## Ta₂Co₆B (Fm-3m, no. 225)
DFT (PBEsol) results
electronic density of states near the Fermi level (within about 0.2 eV): 0.654 states/eV per atom
spin polarization near EF: -29.55 %
shear modulus (VRH average): 121.8 GPa
Young's modulus E in the Hill approximation: 318.6 GPa
elastic stiffness coefficient c11: 424.4 GPa
elastic stiffness coefficient c12: 202.4 GPa

## TiCr3Te8 (R-3m)
TM results
remark: doubtful: differences from other cells or methods may come from unequal k-meshes, smearings or other settings
spin polarization near EF: 37.30 %

## Rb4Ag2As2SeS7 (P1), far pair
hybrid DFT (HSE06) results
theoretical largest gap near EF: 2.542 eV
theoretical HOMO-LUMO energy gap ΔEHL: 2.542 eV
pair association energy (negative favors association): 0.001 eV

## CuIn2Sb2 (P21/c), (001) surface, 8.4 Å film
DFT (r2SCAN) results
remark: doubtful
electronic density of states near the Fermi level (within about 0.2 eV): 0.214 states/eV per atom

## Hg₇STe₆ (I-4m2, no. 119), Au-for-Hg substitution (Au_{Hg}) (site 4 of 4), on 1 of 14 sublattice sites
hybrid DFT (HSE06) results
remark: doubtful
net spin magnetization integrated over the cell: 0.000 μ_B
largest on-site spin moment: 0.000 μ_B

## KTl (Cmce, no. 64), neutral K monovacancy (V_{K}) (next to 4 K and 6 Tl), 24-atom supercell
AM05 results
remark: doubtful
net spin magnetization integrated over the cell: 0.419 μ_B
largest on-site spin moment: 0.017 μ_B

## Y₂Ga₂ICl₇ (P1, no. 1)
optB86b-vdW results
remark: doubtful: it includes the strain energy of another functional's geometry
formation energy from the elements: -1.85 eV/atom

## Pb₄CdSeS₂Te₂ (C2/m, no. 12)
DFT (LDA) results
remark: doubtful: it includes the strain energy of another functional's geometry
formation energy from the elements: -0.45 eV/atom

## Y₈Zn₄Ge₄AsN₁₅ (Cm, no. 8)
DD-r2SCANH results
theoretical largest gap near EF: 2.282 eV
theoretical HOMO-LUMO energy gap ΔEHL: 2.282 eV

## ordered Sc₂Te₁.₇₅Se₁.₂₅ (P1, no. 1)
MACE-MPA-0 (machine-learned potential) results
atomic volume: 28.1 Å^3/atom

## Zn3STe2 (C222), neutral Zn interstitial, 24-atom cell
GW (G₀W₀@r2SCAN) results
theoretical largest gap near EF: 0.909 eV
theoretical HOMO-LUMO energy gap ΔEHL: 0.909 eV

## V₂GaC MAX phase, Y-for-vanadium substitution (Y_{V}), doped with 6.25% yttrium
r2SCAN+SOC results
electronic density of states near the Fermi level (within about 0.4 eV): 0.553 states/eV per atom

## Sn₄Ge₄SeTe₇ (P1, no. 1)
HISS results
theoretical largest gap near EF: 0.626 eV
theoretical HOMO-LUMO energy gap ΔEHL: 0.626 eV

## Ta9As2Te16 (P1), close pair
rVV10 results
remark: doubtful: the cells may differ in a second way, such as a distortion that only some of them made, so their differences needn't come from the stated change
pair association energy (negative favors association): 0.144 eV

## Zn₃V₂O₈ (zinc orthovanadate) (Cmce, no. 64)
PBEsol+DMFT results
largest screened d-shell local moment in the paramagnetic phase: 0.017 μ_B
largest unscreened (instantaneous) d-shell local moment: 1.478 μ_B

## (110)-oriented VNi₂Al surface (P4/mmm, no. 123), d_slab = 7.5 Å
DFT (PBEsol) results
E_surf: 2.24 J/m^2

## CaBiSe2F (P4/nmm)
r2SCAN+D3(BJ) results
atomic volume: 23.5 Å^3/atom

## (110)-oriented Co₂PtPd surface (P4/mmm, no. 123), d_slab = 5.6 Å
DFT (r2SCAN) results
magnetic moment: 1.24 Bohr magnetons per atom

## Cs2LiIrBr6 (P-3m1)
PET-OMAD-S (machine-learned potential) results
atomic volume: 30.6 Å^3/atom

## Zr₃GeN (Cmcm, no. 63), C-for-N substitution (C_{N}), on 1 of 6 sublattice sites
DFT (r2SCAN) results
length of lattice vector a: 3.498 Å
unit-cell parameter b: 11.20 Å
cell parameter along the c axis: 8.676 Å
average of the 6 shortest interatomic distances from the doping site: 2.309 Å
change in cell volume per atom: 0.595 %

## Cs₂AgAuCl₄F₂ (Fmmm, no. 69)
hybrid DFT (HSE06) results
remark: doubtful: the cell and its end members may not have kept one structure
mixing energy relative to Cs₂AgAuF₆ and Cs₂AgAuCl₆ in the I4/mmm structure: 9.384 meV/atom

## Y₂NiZn₇ (P-4m2, no. 115), neutral Ni-on-Zn antisite defect (Ni_{Zn}) (site 5 of 5), 30-atom supercell, elemental reference states
AM05 results
remark: doubtful: it includes the strain energy of another functional's geometry
E_f: 0.13 eV

## P (phosphorus) (P-3m1, no. 164), 2D sheet, 2-layer stack
HSE06+D3(BJ) results
theoretical minimum direct energy gap: 2.566 eV
lab value: P (black phosphorus (phosphorene), Cmce): band gap 2.0 eV (monolayer, direct, approximate)

## SrCuBi (P4/nmm)
LDA (VWN) results
electronic density of states near the Fermi level (within about 0.4 eV): 0.183 states/eV per atom